First-principles data

Formula; Space group; Case; Method; Remark; Spin polarization P close to the Fermi level [%]
Sr2FeNiO6; Fm-3m; -; OFR2; doubtful; -22.67
Ti₃TaCoAl₅(110); P4mm, No. 99; 7.9 Å film; PBEsol; doubtful; 0.39